Calculated properties

With r2SCAN+rVV10, we obtain for C15H11NO2 (space group P-1) an energy offset between the first and second valence bands of 0.09 eV.